DFT results

Task: estimate the PBEsol on rescaled r²SCAN geometries result for TiSi2 (Cmcm).
Answer: bulk density of states at the Fermi level 0.263 states/(eV atom)